Simulation summary

clean TiN (100) facet, bis(ethylcyclopentadienyl)ruthenium adsorbed on a full inhibitor layer of p-toluidine (bound by toluidine → C7H8N* + ½ H2; 5.6 per nm²), less one molecule per cell,, 1.78 nm² cell by rev-vdW-DF2//r2SCAN+rVV10 (remark: not checked against measurements) => molecular adsorption energy (negative if bound) -0.65 eV
Cu(111) (clean surface), tricarbonyl(trimethylenemethane)ruthenium adsorbed on a full inhibitor layer of butanoic acid (bound by nPrCOOH → C4H7O2* + ½ H2; 6.1 per nm²), less one molecule per cell,, 1.48 nm² cell by rev-vdW-DF2//r2SCAN+rVV10 (remark: not checked against measurements) => molecular adsorption energy (negative if bound) -0.32 eV
W(110) (clean surface), H2 adsorbed on a full inhibitor layer of 2,2,6,6-tetramethyl-3,5-heptanedione (enol) (bound by Hthd → C11H19O2* + ½ H2; 1.3 per nm²), 1.48 nm² cell by RPBE//r2SCAN+rVV10 (remark: r2SCAN+rVV10 missed its lab check on layers' densities and losses) => molecular adsorption energy (negative if bound) 0.03 eV
amorphous HfO2 with 6.7 OH per nm², tris(cyclopentadienyl)lanthanum adsorbed on a full inhibitor layer of (dimethylamino)trimethylsilane (bound by SiMe3(NMe2) + H* → SiC3H9* + C2H7N; 2.5 per nm²), less one molecule per cell,, 1.19 nm² cell by r2SCAN+rVV10 (remark: not checked against measurements; one patch of a glass that a learned potential made) => molecular adsorption energy (negative if bound) -1.28 eV
dimerized Si(100)-(2×1) surface saturated with one Cl atom per dimer atom, bis(cyclopentadienyl)ruthenium adsorbed, 1.18 nm² cell by HSE06-D3(BJ)//r2SCAN+rVV10 (remark: not checked against measurements) => molecular adsorption energy (negative if bound) -0.57 eV
Mo(110), with half a layer of O in threefold hollows (2×1), MoCl5 adsorbed on a full inhibitor layer of butanethiol (bound by BuSH → C4H9S* + ½ H2; 5.0 per nm²), 1.82 nm² cell by optB88-vdW//r2SCAN+rVV10 (remark: not checked against measurements; the adsorbed precursor is ionized, so this holds only at about one per cell) => molecular adsorption energy (negative if bound) -1.56 eV
non-crystalline SiO2 with an areal fluorine density of 4.1 atoms nm⁻², bis(ethylbenzene)molybdenum adsorbed, 1.45 nm² cell by HSE06-D3(BJ)//r2SCAN+rVV10 (remark: not checked against measurements; a structure isn't fully relaxed; one patch of a glass that a learned potential made; the slab has a lower form) => molecular adsorption energy (negative if bound) -0.86 eV
Ru(0001), with a full layer of H in fcc hollows, tetrakis(dimethylamido)hafnium adsorbed, 1.01 nm² cell by RPBE//r2SCAN+rVV10 (remark: not checked against measurements) => molecular adsorption energy (negative if bound) 1.31 eV
Rh(111) (clean surface), bis(ethylcyclopentadienyl)ruthenium adsorbed on a full inhibitor layer of (dimethylamino)trimethylsilane (bound by SiMe3(NMe2) → SiC5H14N* + ½ H2; 2.0 per nm²), less one molecule per cell,, 0.99 nm² cell by r2SCAN+rVV10 (remark: not checked against measurements; crowded by its periodic images; r2SCAN+rVV10's magnetism here may be an artefact) => molecular adsorption energy (negative if bound) -1.20 eV
amorphous MoO3 with 4.1 OH per nm² (a model of molybdenum's native oxide), MoO2Cl2 adsorbed on a full inhibitor layer of ethanol (bound by EtOH + OH* → C2H5O* + H2O; 3.4 per nm²), less one molecule per cell,, 1.46 nm² cell by optB88-vdW//r2SCAN+rVV10 (remark: not checked against measurements; one patch of a glass that a learned potential made) => molecular adsorption energy (negative if bound) -0.97 eV
Co(0001) (clean surface), dicarbonyl(cyclopentadienyl)cobalt adsorbed on a full inhibitor layer of aniline (bound by aniline → C6H6N* + ½ H2; 2.0 per nm²), less one molecule per cell,, 1.47 nm² cell by optB88-vdW//r2SCAN+rVV10 (remark: not checked against measurements) => molecular adsorption energy (negative if bound) -2.67 eV
distorted cubic TaN(100), bare, MoCl5 adsorbed on a full inhibitor layer of 3-hexyne (bound by hexyne → C6H9* + ½ H2; 3.2 per nm²), less one molecule per cell,, 1.54 nm² cell by optB88-vdW//r2SCAN+rVV10 (remark: not checked against measurements; its electronic state is in doubt; the ideal slab's distortion is peculiar to this cell) => molecular adsorption energy (negative if bound) -5.97 eV
hydroxylated monoclinic ZrO2(-111), with 4.5 bridging OH per nm², carrying the product of O-H* + Mo(NtBu)2(NMe2)2 → O-Mo(NtBu)2(NMe2)* + HNMe2, H2 adsorbed, 1.33 nm² cell by rev-vdW-DF2//r2SCAN+rVV10 (remark: not checked against measurements) => molecular adsorption energy (negative if bound) -0.09 eV
bare W-terminated (0001) WC, HfCl4 adsorbed on a full inhibitor layer of aniline (bound by aniline → C6H6N* + ½ H2; 3.4 per nm²), 0.88 nm² cell by rev-vdW-DF2//r2SCAN+rVV10 (remark: not checked against measurements; the layer has a lower form) => molecular adsorption energy (negative if bound) -0.80 eV
amorphous Si3N4, surface groups: 4.3 NH2/nm² + 4.3 NH/nm², HfCl4 adsorbed on a full inhibitor layer of octylphosphonic acid (bound by OctPO3H2 + NH2* → PC8H18O3* + NH3; 4.3 per nm²), less one molecule per cell,, 1.16 nm² cell by rev-vdW-DF2//r2SCAN+rVV10 (remark: not checked against measurements; one patch of a glass that a learned potential made; the reference layer relaxed to a lower form; the slab has a lower form) => molecular adsorption energy (negative if bound) -0.32 eV
amorphous Al2O3 with 7.2 F per nm², MoCl5 adsorbed, 1.11 nm² cell by HSE06-D3(BJ)//r2SCAN+rVV10 (remark: not checked against measurements; includes a rearrangement of the surface; one patch of a glass that a learned potential made; the adsorbed molecule has a nearly broken bond; the slab has a lower form) => molecular adsorption energy (negative if bound) -1.80 eV
Cu2O(100) with 5.6 bridging OH per nm² (a model of copper's native oxide), carrying the product of O-H* + Mo(NtBu)2(NMe2)2 → O-Mo(NtBu)2(NMe2)* + HNMe2, H2 adsorbed, 1.43 nm² cell by r2SCAN+rVV10 (remark: not checked against measurements) => molecular adsorption energy (negative if bound) -0.10 eV